First-principles data

At the DFT-LDA level, monoclinic Mo4S2Te5Se (space group Pm) (remark: doubtful: it includes the strain energy of another functional's geometry) shows a Mo2STe3–Mo2SSe3 mixing energy (Pmn21 endmembers as reference) of -0.848 meV atom⁻¹.